DFT results

diamond cubic silicon in Fd-3m, Nb_i center, charge 0, spin 1/2, about C3v symmetry, nucleus: Si with 4 Si at 2.36 Å, 5.93 Å from the atom with the most spin, mean of 3 alike; HSE (remark: sensitive to the k-mesh; the isotropic part lacks core polarization); smallest-magnitude principal value of the ²⁹Si hyperfine tensor -9.65 MHz; ²⁹Si hyperfine parameter A2 (principal values ordered by magnitude) -9.70 MHz; largest-magnitude principal value of the ²⁹Si hyperfine tensor -11.7 MHz